Calculated properties

When (NH4)2B12H12 [Fm-3] is calculated with HSE06, the theoretical E_gap is 7.03 eV.
We ran r2SCAN on Gd2(C2O4)(HPO3)2·4H2O [P-1] and found that its mean Gd Bader volume is 14.0 Å3, its mean H Bader volume is 3.5 Å3, its mean C Bader volume is 4.8 Å3, its mean P Bader volume is 3.7 Å3 and its mean O Bader volume is 16.7 Å3.